DFT results

Compound	System	Method	Remark	Result
the reaction MoH2Cp2* → MoHCp2* + H* on Mo/Si-terminated tetragonal MoSi2(110)	-	harmonic transition-state theory on RPBE//rev-vdW-DF2	-	log10 of the forward rate constant in s⁻¹ (200 °C) 9.7; log10 of the forward rate constant in s⁻¹ (300 °C) 10.3; log10 of the forward rate constant in s⁻¹ (400 °C) 10.8; log10 of the backward rate constant in s⁻¹ (300 °C, per site at unit coverages) 12.4; log10 of the reaction probability per collision from the gas (300 °C) -0.3
transition state for H diffusion into Co/Si-terminated CoSi2(110)	H loading 9.9 atoms/nm² (8 per cell), one atom—the most weakly bound—between its preferred sites ≤ 2.15 Å and 2.15–4.3 Å deep, rest of the layer on the surface	rev-vdW-DF2	-	largest displacement of a host atom (in the cell, from all its H atoms together) 0.37 Å; strain energy of the host lattice (in the cell, from all its H atoms together) 0.72 eV
free-standing Hf0.5Zr0.5O2 slab (parent phase: antipolar orthorhombic Pbca, orientation: (100), cation layers: 6)	Miller indices referred to a 10.0 × 5.2 × 5.1 Å cell, alternating Hf and Zr planes, 4 H2O adsorbed per 27 Å² cell on each surface	r2SCAN on r2SCAN+rVV10 geometries	the same calculation in r2SCAN+rVV10 missed its lab check; the bare film is only metastable	energy change from the bare film (per H2O taken up, negative if favorable) -1.195 eV
elementary step *Hf(NH)Br3 → *Hf(HBr)NBr2 on the Hf/N-terminated (100) surface of HfN	-	RPBE//rev-vdW-DF2	the top lies below the separated reactants or products	activation barrier from the adsorbed reactant 2.96 eV
amorphous ternary oxide containing gallium and zinc in a mole ratio of 1 to 5	Zn atom (bonded to 4 O; 2.61 Å from the defect) at interstitial H (charge +1; as a hydroxyl; nearest metals Ga at 2.5 Å, Zn at 2.6 Å, Zn at 2.9 Å, Zn at 2.9 Å and Zn at 3.0 Å)	DFT (r2SCAN)	such values missed their lab check; a learned potential made the glass	quadrupole coupling C_Q of ⁶⁷Zn 25.9 MHz; field-gradient asymmetry η 0.81
H_i near the Si3N4/Al0.25Ga0.75N interface, both polar faces of Al0.25Ga0.75N	a-Si3N4 on N-face Al0.25Ga0.75N(000-1), interface 2, 0.1 Å into the Si3N4, q = +1: bonded to 1 N, q = -1: bonded to 1 Si	HISS	one site in one model; shallow levels aren't counted	stable charge with the Fermi level at the VBM of Al0.25Ga0.75N 1 e; stable charge with the Fermi level at the CBM of Al0.25Ga0.75N -1 e
amorphous 3:2:1 indium-gallium-zinc oxide	O atom (bonded to 3 In and 1 Ga; 3.22 Å from the defect) at an O vacancy (charge 0; the missing O was bonded to 1 In, 2 Ga and 1 Zn; nearest metals Ga at 1.8 Å, In at 1.8 Å, Zn at 2.5 Å, Ga at 2.5 Å and Ga at 3.5 Å)	DFT (r2SCAN)	not checked against measurements; a learned potential made the glass; with the core hole its sign may differ	initial-state O 1s binding-energy shift (relative to its element's mean in the defect-free film) 0.12 eV; initial-state O 1s binding-energy shift (relative to the same atom without the defect) -0.09 eV
amorphous ternary oxide containing indium and gallium in a mole ratio of 1 to 5	O atom (bonded to 3 Ga; 3.17 Å from the defect) at an O vacancy with one H 3.2 Å away (charge -1; as H on metal; the missing O was bonded to 3 Ga; the metals nearest to the vacant site are Ga at 1.6 Å, In at 1.8 Å, Ga at 2.1 Å, Ga at 3.1 Å and Ga at 3.4 Å)	LAK on r2SCAN geometries	such values missed their lab check; a learned potential made the glass; metals trap two of the electrons, and in HSE06 such forms are almost never as stable as charge +1	quadrupole coupling C_Q of ¹⁷O 5.79 MHz
initially bare MgO(100), then modified (O replaced by 2 Cl: 0.7 per nm²)	recoil ejection of Cl from the surface, kick along the outward normal to the Cl atom, which has 2 Cl-Mg bonds to the surface and is outermost, 1.41 nm² cell at 0 K	r2SCAN molecular dynamics	not checked against measurements; it probably comes clear as an ion, and the cost of making it neutral is counted; from the kinematics of one elastic head-on hit from behind, so not a sputtering threshold	minimum He ion energy to give the threshold recoil 14.2 eV; minimum Ne ion energy to give the threshold recoil 5.61 eV; minimum Ar ion energy to give the threshold recoil 5.21 eV; minimum Kr ion energy to give the threshold recoil 6.21 eV; minimum Xe ion energy to give the threshold recoil 7.75 eV; minimum electron energy to give the threshold recoil 77.9 keV
formation of SiF4 and SiH2(SiH3)2 from HF and SiF3(SiH(SiH3)2) in an aqueous medium	non-ionized species at 1 mol·L⁻¹ in pure water, solvent not modeled explicitly	ωB97M-V/SMD//B3LYP-D4	checked against only a few measurements; the continuum hydrates HF too weakly	Gibbs energy of reaction at 25 °C -123.1 kJ/mol; electronic energy of reaction -112.0 kJ/mol
CH3CH2OH* → CH2CH2OH* + H* on acac-precovered Ru(0001) (2.5 acac/nm²)	1.59 nm² cell, acac: acetylacetonate	harmonic transition-state theory on RPBE//rev-vdW-DF2	-	log10 of the backward rate constant in s⁻¹ (300 °C, per site at unit coverages) 4.6
amorphous ternary oxide containing gallium and zinc in a mole ratio of 2 to 1	O atom (bonded to 3 Ga; 3.13 Å from the defect) at interstitial H (charge +1; as a hydroxyl; nearest metals Ga at 2.2 Å, Ga at 2.4 Å, Ga at 2.6 Å, Ga at 3.1 Å and Zn at 3.3 Å)	LAK on r2SCAN geometries	such values missed their lab check; a learned potential made the glass	quadrupole coupling C_Q of ¹⁷O 4.81 MHz